DFT results

With PET-OMat-S (machine-learned potential), we obtain for CuGaHg2S2Te2 (P1) a K0 of 47 GPa.
With HSE06 hybrid DFT, we obtain for BaF6NiZn (P312) a calculated Eg of 6.24 eV.
With DFT (PBEsol), we obtain for CuGaMgPd (F-43m) an average DOS within approximately ±0.2 eV of the Fermi level of 0.298 states/eV per atom, a Fermi-surface average of vF of 10.95 10⁵ m/s, a GH of 34.36 GPa, a Hill-averaged Young's modulus of 94.09 GPa, a second-order elastic constant C11 of 135.9 GPa and a second-order elastic constant C12 of 112.0 GPa.
With HSE06 hybrid DFT, we obtain for Br2CdCl2I2IrRb (P1) an average distance from I to its 2 nearest neighbors of 2.807 Å.
With rVV10, we obtain for S6Sn3Te2Ti (P3m1) (-3% axial strain in the [11-20] direction) a softest optical mode frequency at q = 0 (negative if unstable) of 14.80 1/cm.
With DFT (PBEsol), we obtain for MoV4 (R-3m) (8 GPa) an average volume per atom of 12.9 Å^3/atom.
With DFT (PBEsol), we obtain for GaAl4P5 (I-4) (+0.5% biaxial strain in the (110) plane) a low-frequency dielectric constant of 11.0.
Calculations on Cl4CsKPd (Pmmm) with BEEF-vdW yield an average volume per atom of 35.6 Å^3/atom.
With DFT (PBEsol), we obtain for Cd3MgSe2Te2 (Amm2) an average volume per atom of 30.7 Å^3/atom.
Calculations on Cs2I2K2O (I4/mmm) with MS-B86bl yield a CBM effective mass of 0.40 m0.
With r2SCAN meta-GGA, we obtain for Al2Na2OSe3 (C2) a calculated direct gap Eg,dir of 3.371 eV.
Calculations on AlGeS2 (R-3m) with SCAN yield an average DOS within approximately ±0.2 eV of the Fermi level of 0.185 states/eV per atom and a Fermi-surface average of vF of 7.765 10⁵ m/s.